Computed values

Ru(0001) surface with a 1/4 ML p(2×2) oxygen adlayer in hcp hollow sites, surface Ru atom (bonded to H, O and 9 Ru, and to As of the adsorbate; 1.0 Å below the adsorbate-free surface's top heavy atom; one of 2 alike) beside reacted AsH3 (split into As (on Ru) and 3 × H (on Ru)), surface coverage 0.99 nm⁻² by r²SCAN ΔSCF on r²SCAN+rVV10 geometries (remark: its lab check passed, but had no case like this; other products may be lower) => Ru 3d5/2 binding energy (referenced to the Fermi level, calibrated to one measured line) 280.06 eV, Ru 3d5/2 relative binding energy (substrate line set to zero) 0.06 eV, initial-state contribution to the Ru 3d5/2 core-level shift relative to the substrate peak 0.09 eV, Ru 3d5/2 final-state shift vs. the substrate line -0.03 eV
individual Bi atom on the (111) surface of Ir by r²SCAN+rVV10 (remark: this method missed its lab check on barriers) => Ea for hopping along the fast-diffusion direction 0.266 eV